{"compound": "VTaCaO6", "space_group": "Cm, #8", "method": "vdW-DF2", "remark": "doubtful: the cell and its end members may not have kept one structure", "energy of mixing ΔE_mix (reference states: CaV2O6 and CaTa2O6, both in space group C2/m) [meV per atom]": 20.95}